With r²SCAN, we obtain for AuInS2 in #194 an energy of formation of -0.53 eV per atom.

Calculations on Au5Ga in #11 with r²SCAN yield an energy of formation of -0.04 eV per atom.

With r2SCAN+rVV10, we obtain for La6NiRu2Cl3 in #12 a field gradient Vzz (Ni) of -4.38 ×10²¹ V/m², a field gradient's asymmetry (Ni) of 0.04, a quadrupole coupling size (Ni) of 17.1 MHz, a highest NQR line (Ni) of 8.58 MHz, a field gradient Vzz (Ru) of -5.97 ×10²¹ V/m² and a field gradient's asymmetry (Ru) of 0.01.

Calculations on FeN in Pmmn with r2SCAN shifted to the HSE06 gap yield a refractive index at long wavelengths of 3.54, an electronic permittivity of 12.5, a refractive index at 589 nm of 5.16, a birefringence at long wavelengths of 0.535, a birefringence at 589 nm of 1.483 and an onset of direct absorption at 1 per μm of 2.04 eV.

Calculations on Dy3NTe3 in #14 with r2SCAN+rVV10 (remark: 4f levels left out) yield a computed band gap of 1.39 eV.

Calculations on K2NiFe(CN)6 in #225 with r²SCAN yield a field gradient's asymmetry (N) of 0.00, a quadrupole coupling size (N) of 2.67 MHz and a highest NQR line (N) of 2.01 MHz.

With r2SCAN+rVV10, we obtain for C16H10S2 in #2 an elastic constant (C11) of 17.4 GPa, an elastic constant (C12) of 8.1 GPa, an elastic constant (C13) of 9.5 GPa, an elastic constant (C22) of 13.6 GPa, an elastic constant (C23) of 7.4 GPa and an elastic constant (C33) of 19.0 GPa.

Calculations on Mg2Pd9Au in #123 with r²SCAN yield an electrons per atom (filled shells, Pd 4d) of 9.4, a band centre from the Fermi level (filled shells, Pd 4d) of -2.47 eV, an electrons per atom (filled shells, Au 5d) of 9.7 and a band centre from the Fermi level (filled shells, Au 5d) of -4.18 eV.

With r²SCAN, we obtain for MgZnIn2 in #166 an absorption of a small sphere in water (400 to 700 nm) of 4.8 μm²/μm³ and an absorption of a small sphere in water (700 to 1350 nm) of 1.8 μm²/μm³.

With HSE06, we obtain for La2MgAg4Sn3 in #115 a computed band gap of 0.00 eV.

With r²SCAN, we obtain for V2RuGa in #216 a reflectance (450 nm) of 61 %, a reflectance (550 nm) of 60 %, a reflectance (633 nm) of 58 % and a reflectance (650 nm) of 58 %.

Calculations on MgNiIr4Ga2 in P4/mmm with r²SCAN yield an interband ε2 (0.5 eV) of 19, an interband ε2 (0.75 eV) of 22, an interband ε2 (1 eV) of 28, an interband ε2 (1.25 eV) of 33, an interband ε2 (1.5 eV) of 26 and an interband ε2 (2 eV) of 23.

With r2SCAN+U shifted to the HSE06 gap, we obtain for Cs2NiF6 in #225 an onset of direct absorption at 10 per μm of 5.17 eV, a direct absorption at 589 nm of 0.00 per μm and an efficiency of an ideal solar cell 0.5 μm thick by direct absorption of 0.0 %.

Calculations on Ca3PtGa3Sn2 in #189 with r²SCAN yield an interband ε2 (3 eV) of 12 and an interband ε2 (5 eV) of 6.1.

With r²SCAN, we obtain for Zr3Pd2Zn in #123 a states at the Fermi level per eV per atom of its element (Zr 4d) of 1.30, a states at the Fermi level per eV per atom of its element (Pd 4d) of 0.37 and a states at the Fermi level per eV per atom of its element (Zn 3d) of 0.013.

Calculations on MgPd8Sb2 in Immm with r²SCAN yield a mean Bader basin volume (Mg) of 5.5 Å³, a mean Bader basin volume (Pd) of 17.8 Å³ and a mean Bader basin volume (Sb) of 17.1 Å³.

With r2SCAN+rVV10, we obtain for AgSe2 in #12 an electrons per atom (filled shells, Ag 4d) of 9.7, a band centre from the Fermi level (filled shells, Ag 4d) of -4.48 eV, an electrons per atom (filled shells, Se 4p) of 4.3 and a band centre from the Fermi level (filled shells, Se 4p) of -3.41 eV.

Calculations on Nd5CuBi3 in #193 with r2SCAN+rVV10 (remark: 4f moments left out) yield a log moment slope with log volume of 4.14 and a hydrostatic bulk modulus of 62.5 GPa.

With r²SCAN, we obtain for Ca3Cu8Ga3 in #12 an interband ε2 (0.5 eV) of 114, an interband ε2 (0.75 eV) of 67, an interband ε2 (1 eV) of 40, an interband ε2 (1.25 eV) of 26, an interband ε2 (1.5 eV) of 20 and an interband ε2 (2 eV) of 13.

Calculations on Mg2GaSn3 in #123 with r²SCAN yield a colour CIELAB (L*) of 93, a colour CIELAB (a*) of 0.00, a colour CIELAB (b*) of 1 and a colour CIELAB (C*) of 1.

With r²SCAN, we obtain for Co3Ni3Si2 in #160 a states at the Fermi level of 0.87 per eV per atom.

Calculations on Cs6UO6 in #148 with HSE06 yield a computed band gap of 3.65 eV.

Calculations on LiBaAlF6 in #14 with r²SCAN yield a field gradient Vzz (Li) of 0.085 ×10²¹ V/m², a field gradient's asymmetry (Li) of 0.42, a quadrupole coupling size (Li) of 0.082 MHz, a highest NQR line (Li) of 0.042 MHz, a field gradient Vzz (Ba) of 9.22 ×10²¹ V/m² and a field gradient's asymmetry (Ba) of 0.80.

With r2SCAN+rVV10, we obtain for FeIn2Te4 in #82 a distance to the next valence band of its spin of 0.45 eV.